Computed values

We ran r2SCAN+rVV10//rev-vdW-DF2 on the reaction CH3C(CH)OH* → CH2C(CH)OH* + H* on Ru(10-11) (remark: the same calculation in rev-vdW-DF2 missed its lab check) and found that its activation energy from the adsorbed reactant is 0.63 eV.
When a Si vacancy near the interface of pseudomorphic Si$_{0.75}$Ge$_{0.25}$ on Si(001) (2.1 Å into the Si0.75Ge0.25 from interface 1, at a site bonded to 4 Si) is calculated with HSE (remark: one site in one model; this method missed its lab check), the isotropic HFCC (29Si) of the atom with the largest spin population, charge state +1 is -229.6 MHz.
We ran r2SCAN+rVV10 on the etch step (*N)2(*NH)Si(SH) + H2O(g) → (*N)2(*NH)Si(OH) + H2S(g) (H2O replacing SH) on (0001) surface of β-Si$_{3}$N$_{4}$ terminated by NH$_{2}$ (6.0 nm⁻²) and NH (6.0 nm⁻²) (1.50 nm² cell) (remark: not checked against measurements) and found that its binding energy of the reactant to the surface (negative if bound) is -0.42 eV, its E(separated products) − E(separated reactants) is -0.67 eV, its energy of the adsorbed products relative to the separated reactants is -1.03 eV and its desorption energy E$_{des}$ of the volatile product is 0.36 eV.
When the reaction Mo(CH2CHCH2)Cp(CO)2(g) + 14/3 O3(g) → Mo(s) + 6 CO2(g) + 4 CO(g) + 5 H2(g) is calculated with rev-vdW-DF2 (remark: this method missed its lab check, putting depositions too far uphill), the reaction energy (electronic) is -29.67 eV, the Gibbs reaction energy at 200 °C, all gases at 1 bar each is -36.52 eV, the Gibbs reaction energy at 300 °C, all gases at 1 bar each is -37.77 eV and the Gibbs reaction energy at 400 °C, all gases at 1 bar each is -39.01 eV.
We ran ωB97M-V//ωB97X-D3(BJ) on gaseous InClI (name: chloroiodoindium) and found that its contribution of indium 5s atomic orbitals to the molecular orbital that loses an electron on vertical ionization is 37 %, its contribution of iodine 5p atomic orbitals to the molecular orbital that loses an electron on vertical ionization is 27 %, its contribution of indium 5p atomic orbitals to the molecular orbital that loses an electron on vertical ionization is 16 %, its contribution of chlorine 3p atomic orbitals to the molecular orbital that loses an electron on vertical ionization is 15 %, its fraction of the orbital vacated by vertical ionization not spanned by the occupied free-atom shells is 5 % and its root-mean-square radius of the orbital emptied on vertical ionisation is 2.2 Å.
When Sn(NMe2)4 adsorbed on bare Si0.5Ge0.5(100), with buckled dimers (p(2×2)) (coverage 0.82 per nm², reacted: split into SnC6H18N3 (on Ge and Si) and C2H6N (on Si), 1 Sn-N bond opened) is calculated with ωB97M-V//r2SCAN+rVV10 (remark: the same calculation in r2SCAN+rVV10 missed its lab check; one random arrangement of the alloy; other products may be lower), the ΔE$_{ads}$, reactive, from the gas phase (exothermic < 0) is -5.52 eV.
When interstitial Mn in rutile TiO2 in P42/mnm is calculated with r2SCAN with HSE06 band edges (remark: a lower state may be missing), the 0–0 transition energy for hole capture starting from charge state +3 is 2.32 eV, the relaxation energy E$_{rel}$ (hole capture, initial charge +3) is 1.21 eV, the avg. phonon energy (h⁺ capture at q = +3) is 67 meV, the S (Huang–Rhys, lower bound) for h⁺ capture at q = +3 is 18.2, the classical energy barrier for hole capture by multiphonon emission at charge +3 is 0.26 eV and the PL FWHM (300 K, hole capture, initial charge +3) is 0.72 eV.
When substitutional Co on Al sites at the Σ3 (111)[1-10] STGB in CsCl-structured NiAl (3.52 solute atoms per nm²) is calculated with GGA-PBEsol, the μ(Co solute) is 1.32 μ_B.